First-principles data

amorphous In-Ga-O with In:Ga = 2:1, O atom (neighbours Ga at 1.80 Å (which has 4 O), Ga at 1.81 Å (4 O); 1.99 Å from the defect) at an O vacancy (charge 0; the missing O was bonded to 2 In and 1 Ga; nearest metals In at 1.7 Å, In at 1.7 Å, Ga at 2.6 Å, Ga at 3.1 Å and Ga at 3.3 Å); r2SCAN ΔSCF (remark: not checked against measurements; a learned potential made the glass; it may ionize in a larger cell); core-level O 1s binding-energy shift (relative to its element's mean in the defect-free film) -0.62 eV
gaseous Sb(OH)⁻, anion of: hydroxoantimony; ωB97M-V//ωB97X-D3(BJ); ground-state spin multiplicity 2
wet chemical oxidation of the Si-Si bond of SiH$_{2}$(OH)-SiH$_{3}$ (Si cluster model) with aqueous H$_{2}$O$_{2}$, 3 further explicit waters, etchant at 1 mol/L, multistep oxidation; r2SCAN-D4/SMD//B3LYP-D4 (remark: this method missed its lab check; the change with temperature is unreliable); log10 of the Eyring rate per bond in s⁻¹ (80 °C, 1 mol/L of etchant) 2.7
amorphous mixed oxide of indium, gallium and zinc in the atomic proportions 4:2:3, O atom (bonded to 2 In, 1 Ga and 1 Zn at 1.97 to 2.23 Å), defect-free, quenched sample 2; r2SCAN with semicore states (remark: such values missed their lab check; a learned potential made the glass); quadrupole coupling C_Q of ¹⁷O -3.35 MHz
Hf(NMe2)4 adsorbed on 4H-SiC(0001), with one OH on each top Si atom, coverage 1.02 per nm², intact; RPBE-D3//r2SCAN+rVV10 (remark: not checked against measurements; an idealized termination; at best metastable, as a reacted form is lower in r2SCAN+rVV10); adsorption energy (negative if bound) -0.69 eV
(101) surface of α-cristobalite SiO$_{2}$ with a single-silanol density of 4.9 nm⁻², O atom (bonded to C and Ta; one of 5 alike) of intact adsorbed Ta(OEt)5, coverage 0.61 per nm²; r2SCAN ΔSCF on r2SCAN+rVV10 geometries (remark: its lab check passed, but had no case like this); core-level O 1s binding energy (from the vacuum level of the adsorbate-free surface, calibrated to one measured line) 536.51 eV; core-level O 1s binding-energy shift (relative to the substrate's own line) -1.46 eV; initial-state part of the O 1s shift (relative to the substrate's own line) -0.59 eV; final-state (screening) part of the O 1s shift (relative to the substrate's own line) -0.87 eV
Al(CH3)2Cp adsorbed on Al-terminated RuAl(100); rev-vdW-DF2 (remark: this method missed its lab check); formation energy (against Al(CH3)2Cp(g)) -1.62 eV; formation energy (against Al(s), CH4(g) and H2(g)) 5.42 eV
silicon (Si), Ge interstitial, net spin 1 μB at charge +1 and 0 μB at charge 0, in a metastable form at charge 0; HISS (remark: one charge is never the lowest (negative U); the carrier changes its orbital on the way; one vibration describes it poorly; from an extrapolated curve; such barriers missed their lab check, and real ones can be far lower); classical capture barrier from the configuration-coordinate curves (electron capture at charge +1) 0.08 eV